First-principles data

According to DFT-r2SCAN, a Zn atom (neighbours O at 1.97, 1.98 and 1.99 Å; H at 1.66 Å; nearest metal Zn at 2.80 Å; 1.66 Å from the defect) at interstitial H (charge -1; as H on metal; nearest metals Zn at 1.7 Å, Zn at 1.7 Å, Zn at 2.9 Å, Zn at 3.1 Å and Zn at 3.2 Å) in amorphous In-Zn oxide (In:Zn = 1:5) (remark: such values missed their lab check; a learned potential made the glass; usually not the lowest form at this charge) has an electric quadrupole interaction constant C_Q(⁶⁷Zn) of 12.1 MHz and an EFG tensor asymmetry of 0.46.
According to LAK on r2SCAN geometries, a Zn atom (neighbours O at 1.98, 1.99 and 2.01 Å; H at 1.61 Å; nearest metal Zn at 2.92 Å; 1.61 Å from the defect) at interstitial H (charge -1; as H on metal; nearest metals Zn at 1.6 Å, In at 2.0 Å, In at 2.7 Å, Zn at 2.7 Å and Zn at 2.8 Å) in a-In-Zn-O (cation ratio In:Zn = 1:1) (remark: such values missed their lab check; a learned potential made the glass; usually not the lowest form at this charge; includes a lasting rearrangement of the glass) has an electric quadrupole interaction constant C_Q(⁶⁷Zn) of -13.5 MHz and an EFG tensor asymmetry of 0.71.
According to DFT-r2SCAN, a Zn atom (bonded to 4 O; 3.53 Å from the defect) at an O vacancy (charge 0; the missing O was bonded to 1 Ga and 2 Zn; nearest metals Zn at 1.3 Å, Ga at 1.6 Å, Zn at 1.7 Å, Zn at 3.4 Å and Ga at 3.5 Å) in a-Ga-Zn-O (cation ratio Ga:Zn = 1:2) (remark: such values missed their lab check; a learned potential made the glass) has an electric quadrupole interaction constant C_Q(⁶⁷Zn) of 17.1 MHz and an EFG tensor asymmetry of 0.88.
At the HSE06 on r2SCAN geometries level, a Zn atom (bonded to 4 O; 2.92 Å from the defect) at an O vacancy holding one H (charge -1; as H on metal; the missing O was bonded to 2 Ga and 1 Zn; nearest metals Ga at 1.5 Å, Ga at 1.7 Å, Zn at 2.3 Å, Ga at 3.2 Å and Ga at 3.3 Å) in a-In–Ga–Zn–O with cation ratio In:Ga:Zn = 1:3:2 (remark: such values missed their lab check; a learned potential made the glass; metals trap two of the electrons, and in HSE06 such forms are almost never as stable as charge +1) shows an electric quadrupole interaction constant C_Q(⁶⁷Zn) of 23.1 MHz.
At the HSE06 on r2SCAN geometries level, a Zn atom (bonded to 4 O; 3.74 Å from the defect) at an O vacancy (charge +2; the missing O was bonded to 4 Zn; nearest metals Zn at 2.1 Å, Zn at 2.4 Å, Zn at 2.5 Å, Zn at 2.5 Å and Zn at 3.0 Å) in amorphous Ga-Zn oxide (Ga:Zn = 1:5) (remark: such values missed their lab check; a learned potential made the glass) shows an electric quadrupole interaction constant C_Q(⁶⁷Zn) of 33.5 MHz.
According to DFT-r2SCAN, a Zn atom (bonded to 4 O; to 5 O without the defect; 2.57 Å from the defect) at an O vacancy (charge +2; the missing O was bonded to 1 In and 3 Zn; nearest metals Zn at 1.9 Å, Zn at 2.1 Å, In at 2.5 Å, Zn at 2.6 Å and Zn at 3.1 Å) in a-In–Ga–Zn–O with cation ratio In:Ga:Zn = 2:1:3 (remark: such values missed their lab check; a learned potential made the glass) has an electric quadrupole interaction constant C_Q(⁶⁷Zn) of 18.5 MHz and an EFG tensor asymmetry of 0.77.
According to LAK on r2SCAN geometries, a Zn atom (bonded to 4 O at 1.90 to 2.06 Å) in a-In-Zn-O (cation ratio In:Zn = 1:2) (quenched, defect-free, sample ID 6) (remark: such values missed their lab check; a learned potential made the glass) has an electric quadrupole interaction constant C_Q(⁶⁷Zn) of 28.6 MHz.
According to HSE06 on r2SCAN geometries, a Zn atom (neighbours O at 1.95, 1.99, 2.00 and 2.24 Å; nearest metal Zn at 2.76 Å; 3.96 Å from the defect) at an O vacancy (charge +2; the missing O was bonded to 2 Ga and 2 Zn; nearest metals Ga at 1.9 Å, Zn at 2.2 Å, Zn at 2.3 Å, Ga at 3.3 Å and Zn at 3.6 Å) in a-Ga-Zn-O (cation ratio Ga:Zn = 1:1) (remark: such values missed their lab check; a learned potential made the glass; includes a lasting rearrangement of the glass; the sign means little, as η is near 1) has an electric quadrupole interaction constant C_Q(⁶⁷Zn) of 24.7 MHz and an EFG tensor asymmetry of 0.93.
According to HSE06 on r2SCAN geometries, a Zn atom (bonded to 4 O; 2.60 Å from the defect) at interstitial H (charge -1; as a hydroxyl; nearest metals Zn at 2.5 Å, In at 2.5 Å, Zn at 2.5 Å, In at 2.6 Å and Zn at 2.6 Å) in amorphous InGaZnO$_4$ generated with a cooling rate of 3 K/ps (remark: such values missed their lab check; a learned potential made the glass; it may ionize in a larger cell; metals trap two of the electrons, and in HSE06 such forms are almost never as stable as charge +1; includes a lasting rearrangement of the glass) has an electric quadrupole interaction constant C_Q(⁶⁷Zn) of -17.3 MHz.
According to HSE06 on r2SCAN geometries, a Zn atom (bonded to 4 O; 3.38 Å from the defect) at interstitial H (charge -1; as a hydroxyl; nearest metals Zn at 2.4 Å, Ga at 2.4 Å, Ga at 2.6 Å, Ga at 2.8 Å and Zn at 3.1 Å) in a-In–Ga–Zn–O with cation ratio In:Ga:Zn = 1:3:6 (remark: such values missed their lab check; a learned potential made the glass; metals trap two of the electrons, and in HSE06 such forms are almost never as stable as charge +1) has an electric quadrupole interaction constant C_Q(⁶⁷Zn) of -28.1 MHz.
According to HSE06 on r2SCAN geometries, a Zn atom (neighbours O at 1.93, 1.94 and 1.96 Å; H at 1.68 Å; nearest metal Zn at 2.70 Å; 1.68 Å from the defect) at interstitial H (charge -1; as H on metal; nearest metals Zn at 1.7 Å, In at 1.9 Å, Zn at 2.2 Å, In at 2.5 Å and Zn at 2.9 Å) in amorphous In-Zn oxide (In:Zn = 1:3) (remark: such values missed their lab check; a learned potential made the glass; usually not the lowest form at this charge; the sign means little, as η is near 1) has an electric quadrupole interaction constant C_Q(⁶⁷Zn) of 19.0 MHz and an EFG tensor asymmetry of 0.96.
According to r2SCAN with semicore states, a Zn atom (bonded to 5 O at 1.95 to 2.14 Å) in a-Ga-Zn-O (cation ratio Ga:Zn = 2:1) (quenched, defect-free, sample ID 6) (remark: such values missed their lab check; a learned potential made the glass) has an electric quadrupole interaction constant C_Q(⁶⁷Zn) of 22.2 MHz.
At the r2SCAN with semicore states level, a Zn atom (bonded to 4 O at 1.88 to 2.09 Å) in amorphous In-Ga-Zn oxide (In:Ga:Zn = 5:1:6) (defect-free, quenched sample 6) (remark: such values missed their lab check; a learned potential made the glass) shows an electric quadrupole interaction constant C_Q(⁶⁷Zn) of -26.9 MHz.
According to DFT-r2SCAN, a Zn atom (bonded to 5 O; to 4 O without the defect; 2.48 Å from the defect) at an O vacancy with one H 2.5 Å away (charge +1; as H on metal; the missing O was bonded to 3 Ga; the metals nearest to the vacant site are Ga at 1.8 Å, Ga at 2.2 Å, Ga at 2.3 Å, Zn at 2.8 Å and Ga at 3.1 Å) in a-In–Ga–Zn–O with cation ratio In:Ga:Zn = 1:4:1 (remark: such values missed their lab check; a learned potential made the glass; the sign means little, as η is near 1) has an electric quadrupole interaction constant C_Q(⁶⁷Zn) of 6.6 MHz and an EFG tensor asymmetry of 0.93.
According to HSE06 on r2SCAN geometries, a Zn atom (bonded to 4 O; 2.29 Å from the defect) at an O vacancy (charge 0; the missing O was bonded to 2 In and 2 Zn; nearest metals Zn at 1.5 Å, In at 1.9 Å, In at 2.3 Å, Zn at 2.3 Å and Zn at 3.5 Å) in a-In–Ga–Zn–O with cation ratio In:Ga:Zn = 3:1:1 (remark: such values missed their lab check; a learned potential made the glass; it may ionize in a larger cell) has an electric quadrupole interaction constant C_Q(⁶⁷Zn) of 26.5 MHz.
According to LAK on r2SCAN geometries, a Zn atom (bonded to 5 O; 2.78 Å from the defect) at interstitial H (charge +1; as a hydroxyl; nearest metals In at 2.4 Å, In at 2.6 Å, Zn at 2.8 Å, In at 2.8 Å and In at 2.8 Å) in a-In-Zn-O (cation ratio In:Zn = 5:1) (remark: such values missed their lab check; a learned potential made the glass; the sign means little, as η is near 1) has an electric quadrupole interaction constant C_Q(⁶⁷Zn) of 26.4 MHz.
According to DFT-r2SCAN, a Zn atom (neighbours O at 1.94, 2.03 and 2.04 Å; H at 1.69 Å; nearest metal Zn at 2.67 Å; 1.69 Å from the defect) at an O vacancy holding one H (charge +1; as H on metal; the missing O was bonded to 1 In and 3 Zn; nearest metals Zn at 1.8 Å, Zn at 1.8 Å, Zn at 2.0 Å, In at 2.4 Å and Ga at 3.6 Å) in a-In–Ga–Zn–O with cation ratio In:Ga:Zn = 1:1:4 (remark: such values missed their lab check; a learned potential made the glass) has an electric quadrupole interaction constant C_Q(⁶⁷Zn) of -15.8 MHz and an EFG tensor asymmetry of 0.40.
At the DFT-r2SCAN level, a Zn atom (bonded to 5 O; 2.92 Å from the defect) at interstitial H (charge +1; as a hydroxyl; nearest metals Zn at 2.4 Å, In at 2.6 Å, In at 2.7 Å, Zn at 2.9 Å and Zn at 3.0 Å) in a-In–Ga–Zn–O with cation ratio In:Ga:Zn = 1:1:2 (remark: such values missed their lab check; a learned potential made the glass; the sign means little, as η is near 1) shows an electric quadrupole interaction constant C_Q(⁶⁷Zn) of -17.4 MHz and an EFG tensor asymmetry of 0.90.
According to DFT-r2SCAN, a Zn atom (bonded to 4 O; 2.28 Å from the defect) at interstitial H (charge +1; as a hydroxyl; nearest metals Zn at 2.3 Å, Ga at 2.5 Å, Zn at 2.5 Å, In at 2.7 Å and Ga at 2.9 Å) in amorphous In-Ga-Zn oxide (In:Ga:Zn = 2:1:2) (remark: such values missed their lab check; a learned potential made the glass) has an electric quadrupole interaction constant C_Q(⁶⁷Zn) of 24.8 MHz and an EFG tensor asymmetry of 0.80.
At the LAK on r2SCAN geometries level, a Zn atom (bonded to 5 O at 1.96 to 2.32 Å) in a-In-Zn-O (cation ratio In:Zn = 2:1) (quenched, defect-free, sample ID 5) (remark: such values missed their lab check; a learned potential made the glass) shows an electric quadrupole interaction constant C_Q(⁶⁷Zn) of 24.6 MHz.